r2SCAN+D3(BJ) run on C18H14O2Se2 [P-1] (remark: doubtful) finished: conduction-band effective mass = 1.18 m0
optB88-vdW run on GaBa2O3Br [P4/nmm] finished: conduction-band effective mass = 0.33 m0
DFT-r2SCAN run on ZnLiBN2 [I-4m2] finished: conduction-band effective mass = 0.43 m0
DFT-r2SCAN run on CuNa2SbS4 [I-42m] finished: conduction-band effective mass = 0.29 m0